Simulation summary

crystal; symmetry; method; remark; result
Fe3O2Br5; Imm2; PBE+U; -; "max. atomic moment 3.40 μB; magnetization 0.00 T; magnetic energy difference ΔE = E_other − EFM (lowest-energy other order) -295 meV per magnetic atom"
VO (vanadium monoxide); Pmmn; r²SCANh; -; "max. atomic moment 2.14 μB; magnetization 0.00 T; magnetic energy difference ΔE = E_other − EFM (lowest-energy other order) -370 meV per magnetic atom"
CrB-type tantalum monoboride; -; GGA-PBE; -; E_form -0.8 eV per atom
CaCd(CO3)2; P-6; HSE; -; E_form -1.8 eV per atom
TbOF; R-3m; r²SCAN; -; cell volume per atom 13 Å³/atom
scheelite-type barium tungstate; I41/a; GGA-PBEsol; -; cell volume per atom 16 Å³/atom
Ir3PSe4; Cc; HSE06+D3; -; cell volume per atom 17 Å³/atom
FeCr(BO3)2; R-3; r²SCAN; -; "max. atomic moment 3.96 μB; magnetization 0.27 T; magnetic energy difference ΔE = E_other − EFM (lowest-energy other order) -92 meV per magnetic atom"
LaH2Br; R-3m; G0W0 with the Bethe-Salpeter equation (from r²SCAN); -; "G0W0-BSE energy of the first direct exciton 3.83 eV; calculated excitonic binding energy entering the optical bandgap 0.43 eV"
ZrPdAuIn; F-43m; r²SCAN; -; "shear modulus G 27 GPa; elastic modulus (E) 77 GPa"
LiLaC4; C2; HSE; -; calculated smallest valence-to-conduction band separation at the same k-point 3.44 eV
FeGe2 (iron digermanide); I4/mcm; GGA-PBE; -; magnetization M 0.0 μ_B/atom
Mn3GaV2O8; P1; r²SCAN; -; cell volume per atom 11 Å³/atom
CeNi5SnSi2; Cmcm; r²SCAN; the magnetic order is undecided; magnetization M 0.1 μ_B/atom
PaP2; P4/nmm; r²SCAN; -; "shear modulus G 67 GPa; elastic modulus (E) 172 GPa"
BaEu2Au2As2; Immm; GGA-PBE; -; E_form -1.0 eV per atom